| Formula | Symmetry | Case | Functional | Result |
|---|---|---|---|---|
| C4H10Cl2N10Zn | C2/c | at 8 GPa | r²SCAN+rVV10 | maximum distance from Zn to its first-shell neighbors 1.957 Å; ΔV/V_0 -19.95 % |
| C2H6Zn | P21/c | at 1 GPa | r²SCAN+D3(BJ) | maximum distance from Zn to its first-shell neighbors 1.929 Å; ΔV/V_0 -8.188 % |
| AgZn5 | Cmmm | -1.5% uniaxial strain along [010] | r²SCAN | maximum distance from Zn to its first-shell neighbors 2.788 Å; average lateral strain 0.525 % |
| ZnSnP14 | Pnma | +1.5% uniaxial deformation along [010] | HSE | maximum distance from Zn to its first-shell neighbors 2.501 Å; average lateral strain -0.409 % |